1. cubic Rb3CrSe4 (rubidium chromium selenide) (I-43m): PBEsol a-axis lattice constant 8.101 Å, density 3.900 g/cm³, average distance from each atom to its closest neighbor 2.649 Å
2. monoclinic ordered Hf0.25Zr0.25Ti0.5SSe (C2/m), at p = 1 GPa: r2SCAN+D3(BJ) a-axis lattice constant 11.72 Å, cell length b 7.144 Å, lattice parameter c 8.479 Å, density 5.182 g/cm³, average distance from each atom to its closest neighbor 2.498 Å, minimum first-shell distance around Se 2.557 Å
3. NbGaF3 (Pm-3m): r2SCAN a-axis lattice constant 4.239 Å, density 4.789 g/cm³, average distance from each atom to its closest neighbor 2.295 Å
4. Hf2Nb3MoN6 (Amm2), -2% biaxial strain in the (001) plane: r2SCAN a-axis lattice constant 5.464 Å, cell length b 2.943 Å, lattice parameter c 15.76 Å, density 10.69 g/cm³, average distance from each atom to its closest neighbor 2.177 Å, minimum first-shell distance around Hf 2.210 Å
5. orthorhombic Mn3Fe2Co2 intermetallic (Fmmm): r2SCAN a-axis lattice constant 2.982 Å, cell length b 4.182 Å, lattice parameter c 28.72 Å, density 7.316 g/cm³, average distance from each atom to its closest neighbor 2.461 Å, minimum first-shell distance around Fe 2.410 Å
6. monoclinic Nb3Co2Rh intermetallic (Cm), at p = 3 GPa: r2SCAN a-axis lattice constant 9.418 Å, cell length b 5.523 Å, lattice parameter c 7.221 Å, density 9.639 g/cm³, average distance from each atom to its closest neighbor 2.611 Å, minimum first-shell distance around Rh 2.652 Å
7. monoclinic ordered Ba0.5Sr2.5Au2Zn2As4 (C2/m), at p = 1 GPa: r2SCAN a-axis lattice constant 32.42 Å, cell length b 4.402 Å, lattice parameter c 7.620 Å, density 6.987 g/cm³, average distance from each atom to its closest neighbor 2.725 Å, minimum first-shell distance around Au 2.516 Å
8. trigonal ordered In0.375Ga0.625Se0.625S0.375 (P3m1), at p = 2 GPa: HSE06+D3 a-axis lattice constant 3.754 Å, lattice parameter c 31.44 Å, density 5.124 g/cm³, average distance from each atom to its closest neighbor 2.460 Å, minimum first-shell distance around S 2.373 Å, largest S–ligand distance in the first coordination shell 2.482 Å
9. hexagonal AuCoO2 (gold cobalt oxide) (P63/mmc), [0001] axis strained uniaxially by -0.75%: HSE06 a-axis lattice constant 2.897 Å, density 10.99 g/cm³, average distance from each atom to its closest neighbor 1.951 Å, ⟨ε_⊥⟩ 0.221 %
10. orthorhombic ordered Cd0.5Hg0.25Zn0.25Se (Amm2): HSE06 a-axis lattice constant 4.268 Å, cell length b 8.547 Å, lattice parameter c 12.11 Å, density 6.067 g/cm³, average distance from each atom to its closest neighbor 2.571 Å
11. Fe3Sn2 (R-3m), +1% uniaxial strain along [0001]: PBEsol a-axis lattice constant 5.239 Å, lattice parameter c 19.63 Å, density 8.645 g/cm³, average distance from each atom to its closest neighbor 2.567 Å, minimum first-shell distance around Sn 2.624 Å, largest Sn–ligand distance in the first coordination shell 3.027 Å; vs observed: unstrained Fe3Sn2 (rhombohedral, R-3m): a = 5.344, c = 19.845 Å
12. wolfram: PBEsol a-axis lattice constant 3.157 Å; vs observed: a = 3.16 Å (bcc, 298 K)
13. tetragonal LuGa2Al2 intermetallic (I4/mmm): r2SCAN a-axis lattice constant 4.059 Å, density 6.677 g/cm³, average distance from each atom to its closest neighbor 2.612 Å, minimum first-shell distance around Ga 2.404 Å, largest Ga–ligand distance in the first coordination shell 2.571 Å
14. trigonal CoNi3Sn2 intermetallic (P-3m1), (0001) biaxial strain, ε = -1.2%: r2SCAN a-axis lattice constant 4.171 Å, lattice parameter c 5.270 Å, density 9.880 g/cm³, average distance from each atom to its closest neighbor 2.491 Å, minimum first-shell distance around Sn 2.419 Å, largest Sn–ligand distance in the first coordination shell 2.799 Å
15. SnCdSSe (P2/m): r2SCAN a-axis lattice constant 7.006 Å, cell length b 4.093 Å, lattice parameter c 7.084 Å, density 5.941 g/cm³, average distance from each atom to its closest neighbor 2.836 Å, ∠(a, c) of the conventional cell 109.7 deg
16. monoclinic HfVSe3Te (Pm), AFM, alternating (001) planes: rev-vdW-DF2 a-axis lattice constant 6.281 Å, cell length b 3.586 Å, lattice parameter c 12.53 Å, density 6.988 g/cm³, average distance from each atom to its closest neighbor 2.585 Å
17. trigonal ZrTiVN3 (zirconium titanium vanadium nitride) (P3m1), (11-20) biaxial strain, ε = -1.5%: r2SCAN a-axis lattice constant 3.043 Å, lattice parameter c 7.308 Å, density 6.489 g/cm³, average distance from each atom to its closest neighbor 2.103 Å, minimum first-shell distance around Zr 2.201 Å, largest Zr–ligand distance in the first coordination shell 2.246 Å
18. orthorhombic CsPo (Pbam), (001) biaxial strain, ε = +3%: HSE06 a-axis lattice constant 6.522 Å, cell length b 12.23 Å, lattice parameter c 5.160 Å, density 5.517 g/cm³, average distance from each atom to its closest neighbor 3.471 Å, minimum first-shell distance around Po 2.981 Å
19. triclinic C34H42N6NiS4 (P-1), at p = 3 GPa: r2SCAN+D3(BJ) a-axis lattice constant 6.198 Å, lattice parameter c 15.81 Å, density 1.639 g/cm³, average distance from each atom to its closest neighbor 1.161 Å, minimum first-shell distance around C 1.077 Å, largest C–ligand distance in the first coordination shell 1.459 Å
20. orthorhombic IrCo2GeSi2 (Amm2): PBEsol a-axis lattice constant 2.792 Å, cell length b 4.077 Å, lattice parameter c 12.56 Å, density 10.20 g/cm³, average distance from each atom to its closest neighbor 2.431 Å
21. trigonal CaMgCo2Si2 (calcium magnesium cobalt silicide) (P-3m1), at p = 9 GPa: r2SCAN a-axis lattice constant 3.948 Å, lattice parameter c 6.562 Å, density 4.469 g/cm³, average distance from each atom to its closest neighbor 2.441 Å, minimum first-shell distance around Mg 2.461 Å, largest Mg–ligand distance in the first coordination shell 2.662 Å
22. rhombohedral Ta3WB3 (tantalum tungsten boride) (R3m): r2SCAN a-axis lattice constant 3.216 Å, lattice parameter c 30.23 Å, density 13.96 g/cm³, average distance from each atom to its closest neighbor 2.231 Å, minimum first-shell distance around Ta 2.227 Å, largest Ta–ligand distance in the first coordination shell 2.291 Å
23. orthorhombic Ba2AgAuIn intermetallic (Pmmm): r2SCAN a-axis lattice constant 4.828 Å, cell length b 6.550 Å, lattice parameter c 9.883 Å, density 7.378 g/cm³, average distance from each atom to its closest neighbor 3.157 Å
24. Ga7AlTe3Se5 (P3m1), +0.75% biaxial strain in the (0001) plane: r2SCAN+D3(BJ) a-axis lattice constant 3.906 Å, density 4.972 g/cm³, average distance from each atom to its closest neighbor 2.492 Å, minimum first-shell distance around Te 2.616 Å, largest Te–ligand distance in the first coordination shell 2.619 Å, ε_⊥ (normal to the (0001) plane) -0.393 %
25. Zr5SSe9 (P3m1), at 3 GPa: HSE06+D3 a-axis lattice constant 3.705 Å, lattice parameter c 29.52 Å, density 5.673 g/cm³, average distance from each atom to its closest neighbor 2.645 Å, minimum first-shell distance around Se 2.659 Å, largest Se–ligand distance in the first coordination shell 2.673 Å
26. rhombohedral ordered Zr0.75Ti0.25Se2 (R-3m), at p = 1 GPa: r2SCAN+D3(BJ) a-axis lattice constant 7.428 Å, lattice parameter c 18.52 Å, density 5.366 g/cm³, average distance from each atom to its closest neighbor 2.617 Å, average of the 3 shortest interatomic distances from the Se site 2.649 Å
27. trigonal Ru4IrCo intermetallic (P3m1), [11-20] axis strained uniaxially by -2.4%: PBEsol a-axis lattice constant 2.677 Å, lattice parameter c 12.62 Å, density 14.12 g/cm³, average distance from each atom to its closest neighbor 2.574 Å, minimum first-shell distance around Co 2.520 Å, largest Co–ligand distance in the first coordination shell 2.677 Å
28. Na3GaI4 (I4/mmm), +1.5% uniaxial strain along [110]: HSE06 a-axis lattice constant 6.567 Å, lattice parameter c 13.07 Å, density 3.810 g/cm³, average distance from each atom to its closest neighbor 3.247 Å, minimum first-shell distance around Na 3.209 Å, largest Na–ligand distance in the first coordination shell 3.284 Å
29. monoclinic TiNb4 intermetallic (C2/m), [100] axis strained uniaxially by +1.6%: r2SCAN a-axis lattice constant 14.06 Å, cell length b 4.587 Å, lattice parameter c 2.811 Å, density 7.780 g/cm³, average distance from each atom to its closest neighbor 2.808 Å, minimum first-shell distance around Ti 2.811 Å
30. 1T-PdSe2 (P-3m1), +2.4% uniaxial strain along [0001]: r2SCAN a-axis lattice constant 3.745 Å, lattice parameter c 5.153 Å, density 7.016 g/cm³, average distance from each atom to its closest neighbor 2.525 Å, minimum first-shell distance around Se 2.525 Å, largest Se–ligand distance in the first coordination shell 2.525 Å; vs observed: unstrained PdSe2 (distorted pyrite-type orthorhombic, Pbca): density 6.77 g/cm³
31. monoclinic Rb2N2F (C2/m): r2SCAN a-axis lattice constant 7.321 Å, cell length b 3.999 Å, lattice parameter c 7.937 Å, density 3.368 g/cm³, average distance from each atom to its closest neighbor 2.158 Å, ∠(a, c) of the conventional cell 112.3 deg
32. orthorhombic Co5Ga6 intermetallic (Immm), [100] axis strained uniaxially by -2%: r2SCAN a-axis lattice constant 3.935 Å, cell length b 5.625 Å, lattice parameter c 12.06 Å, density 8.867 g/cm³, average distance from each atom to its closest neighbor 2.420 Å, minimum first-shell distance around Ga 2.395 Å